First-principles data

* YbPdBi (space group F-43m), (110) surface, 11.7 Å film: r²SCAN (remark: doubtful) electronic density of states near the Fermi level (within about 0.2 eV) 5.702 states/eV per atom
* La<sub>2</sub>AgSn<sub>2</sub> (space group P4/mbm), (100) face, 15.2 Å thick film: HSE electronic density of states near the Fermi level (within about 0.2 eV) 0.546 states/eV per atom
* TaMo<sub>10</sub> (space group C2/m), (100) face, 5.6 Å thick film: r²SCAN electronic density of states near the Fermi level (within about 0.2 eV) 1.048 states/eV per atom
* YZnSn<sub>2</sub> (space group P4/nmm), (100) face, 4.3 Å thick film: r²SCAN electronic density of states near the Fermi level (within about 0.2 eV) 0.712 states/eV per atom
* SrPtZn (space group P4/nmm), (100) face, 6.5 Å thick film: GGA-PBEsol electronic density of states near the Fermi level (within about 0.2 eV) 0.303 states/eV per atom
* Ti<sub>3</sub>AlO (space group Cmcm), (110) face, 11.6 Å thick film: GGA-PBEsol electronic density of states near the Fermi level (within about 0.2 eV) 0.854 states/eV per atom
* Y<sub>5</sub>PtTe<sub>4</sub> (space group I4/mmm), (110) face, 6.0 Å thick film: vdW-DF-cx electronic density of states near the Fermi level (within about 0.2 eV) 0.830 states/eV per atom
* BaBi5 (space group Immm): WC electronic density of states near the Fermi level (within about 0.2 eV) 0.622 states/eV per atom
* simple cubic Po: r²SCAN+D3(BJ) electronic density of states near the Fermi level (within about 0.2 eV) 0.557 states/eV per atom, average Fermi velocity 16.96 10⁵ m/s
* LaCu<sub>2</sub>Zn<sub>4</sub> (space group I4/mmm), (101) face, 4.0 Å thick film: HSEsol electronic density of states near the Fermi level (within about 0.2 eV) 0.511 states/eV per atom
* W<sub>2</sub>Ga<sub>2</sub>Al<sub>7</sub> (space group C2/m), (010) face, 12.2 Å thick film: optB86b-vdW electronic density of states near the Fermi level (within about 0.2 eV) 0.524 states/eV per atom
* Mg<sub>2</sub>Ir<sub>2</sub>Al (space group Immm), (010) face, 5.6 Å thick film: WC (remark: doubtful) electronic density of states near the Fermi level (within about 0.2 eV) 0.374 states/eV per atom
* AlCu (space group P21/m), (010) surface, 8.0 Å film: MS-PBEl electronic density of states near the Fermi level (within about 0.2 eV) 0.328 states/eV per atom
* TaWCr<sub>2</sub> (space group Fm-3m), (110) face, 6.4 Å thick film: rev-vdW-DF2 electronic density of states near the Fermi level (within about 0.2 eV) 1.411 states/eV per atom
* AgCuTeO (space group P4/nmm), (100) surface, 3.8 Å film: DFT-LDA (remark: doubtful) electronic density of states near the Fermi level (within about 0.2 eV) 0.599 states/eV per atom
* HfNb<sub>2</sub>Ga<sub>2</sub> (space group P4/mbm), (100) face, 14.0 Å thick film: GGA-PBEsol electronic density of states near the Fermi level (within about 0.2 eV) 0.927 states/eV per atom